Computed values

## diindium pentatelluride(II) (C2/c), 2D sheet, 1 layer
rVV10 results
formation energy: -0.07 eV/atom

## AgCu₃Ni (R3m)
EAM (force field) results
V/N: 13.1 Å^3/atom

## Be₂CuGaTe₄ (I4̄2m), substitutional indium on the gallium site (In_{Ga}), 1 in 4
r²SCAN results
length of lattice vector a: 5.868 Å
unit-cell parameter c: 11.77 Å
average distance from the dopant site to its 4 nearest neighbors: 2.762 Å
ΔV/V (per-atom volumes): 1.447 %

## GePdY₂ (100) (P2₁/m), 10.8 Å film
HSE results
E_vac − E_F: 3.10 eV

## Ba5As2 (C2/c), (001) surface, 8.6 Å film
HSE results
theoretical bandgap energy: 0.00 eV

## MoNb₂Ta₂W₇ (P3m1)
HSE results
DOS near E_F (about ±0.4 eV): 0.395 states/eV per atom

## CaO₄SnSr (Cmcm)
GGA-PBEsol results
V/N: 14.3 Å^3/atom

## InLa₄Te₃ (100) (I4/mmm), 16.0 Å film
HSE12 results
DOS near E_F (about ±0.2 eV): 0.305 states/eV per atom